Formula, Space group, Functional, σ_abs/V for a small spherical nanoparticle in water at λ = 400–700 nm [μm²/μm³], σ_abs/V for a small spherical nanoparticle in water at λ = 700–1350 nm [μm²/μm³]
Nb12IrGa3, Pmmm, r²SCAN, 11, 3.5
lanthanum gallium selenide (La2Ga2Se), No. 166, r²SCAN+rVV10, 17, 6.0
ScZrMnNi3, R3m, r²SCAN, 14, 3.9
cobalt zinc silicide (CoZn2Si), No. 194, r²SCAN, 12, 5.4
intermetallic W2Cr, No. 139, r²SCAN, 9.4, 4.3
intermetallic BaRuZn2In, No. 123, r²SCAN, 15, 10
intermetallic RhCu3Al6, No. 156, r²SCAN, 11, 7.0
strontium rhodium arsenide (SrRh2As2), No. 129, r²SCAN, 27, 6.6
intermetallic Sc3Mg3Pt2Au, No. 189, r²SCAN, 22, 5.6
TaRu2Zn, P4/mmm, r²SCAN, 7.7, 5.4
silver copper scandium selenide (AgCuScSe3), No. 63, r²SCAN+rVV10, 9.4, 13
intermetallic Rh2ZnAl, No. 51, r²SCAN, 18, 7.5
intermetallic Ti4PdZn5, No. 123, r²SCAN, 17, 4.5
La2Pd4Cu3, Cmce, r²SCAN, 15, 4.9
intermetallic HfSn2, No. 70, r²SCAN, 11, 5.0
intermetallic HfPt12In3, No. 123, r²SCAN, 11, 3.5